Simulation summary

1. Ni₂Te (P6₃/mmc, #194): MACE-MPA-0 (machine-learned potential) lowest zone-centre optic mode frequency (negative when imaginary) 89.67 1/cm
2. MgVO₂ (C2/m, #12), +1% uniaxial strain along [100]: MGGAC computed VBM–CBM gap 1.9 eV
3. ZrZnBi (I4/mmm, #139): HSE06 single-crystal elastic constant C33 142.0 GPa, single-crystal elastic constant C44 38.48 GPa, Voigt-Reuss-Hill Poisson ratio ν_VRH 0.266, aggregate compressional wave velocity V_P 3.678 km/s, polycrystalline transverse sound velocity 2.076 km/s, Debye temperature Θ_D from the average sound velocity 242.5 K
4. BaAg2SiS4 (I222): PET-MAD-S 1.6+D3(BJ) (machine-learned potential) volume 23 Å^3/atom
5. In₄Al₂AsSb₅ (P3m1, #156), +1% biaxial strain in the (0001) plane: r²SCAN (remark: without LO-TO splitting) highest Γ-point phonon frequency 315 1/cm
6. rock-salt TaC (Fm-3m), +1.5% uniaxial strain along [111]: r²SCAN computed VBM–CBM gap 0.0 eV
7. Rh₂ZnAl (Fm3̄m, #225): PBEsol λ 0.101, electronic mean free path at T = 300 K 36.31 nm
8. TiPt₂S₃Se₃ (Cm, #8), -2.25% biaxial strain in the (001) plane, other dimensions held: RS-DDH computed VBM–CBM gap 0.7 eV
9. BiAsO4 (I41/a): vdW-DF3-opt2 computed VBM–CBM gap 3.0 eV
10. Ag₂HgGeS₂Se₂ (C2, #5): r²SCAN (remark: doubtful) direction-averaged hole mass m_h (harmonic mean) 0.292 mₑ
11. SnMo₃Se₂Te₆ (P3m1, #156): HSE06 (remark: doubtful) density of states N(E) averaged over approximately E_F ± 0.4 eV 0.160 states/eV per atom
12. corundum-type V₂O₃: HSE03 (remark: doubtful) computed VBM–CBM gap 0.8 eV [measured: V2O3 (monoclinic, C2/c): optical gap = 0.66 eV (low-temperature insulating phase)]
13. Fr₂RbBiH₆ (Fm3̄m, #225): PBEsol volume 24 Å^3/atom
14. Tl₂SnHg₂Te₄ (C2/m, #12): PET-OMAD-S (machine-learned potential) lowest zone-centre optic mode frequency (negative when imaginary) 22.05 1/cm
15. Mg₂NaAlTe₄ (I4̄2m, #121): PBEsol conduction-band effective mass 0.18 mₑ
16. In₅As₂Sb₃ (R3̄m, #166): HSE12 computed VBM–CBM gap 0.0 eV [measured: InAs0.4Sb0.6 (alloy, F-43m): optical gap = 0.1 eV (298 K, approximate composition of gap minimum; may be raised by Moss-Burstein shift, optical absorption)]